Calculated properties

Formula	Space group	Functional	Remark	K0 [GPa]	lab value
In₂MgZn	R-3m	PET-MAD-S 1.6 (machine-learned potential)	-	46	-
GeSi	Pmma	LDA	-	80	-
AsLa₂Te	Cmme	PBEsol	-	66	-
Al₂Rh₂Y	I4/mmm	PBEsol	-	131	-
Ba₄In₃Mg	R-3m	PBEsol	-	24	-
FeNiCu2	I-4m2	PBEsol	-	189	-
C₂CrN₃Ti₄	I4mm	MACE-MPA-0 (machine-learned potential)	not the ground state	254	-
BaGa₂Ir	Cmmm	SevenNet-0 (machine-learned potential)	-	56	-
BaSr2CdTe4	P2/m	r2SCAN	-	34	-
Fe4AuGeC2	P-6m2	PBEsol	-	214	-
KO₃Ta	Pm-3m	HSE06	-	212	bulk modulus 230 GPa
Li₂SnTe₃	Cc	SevenNet-0 (machine-learned potential)	-	18	-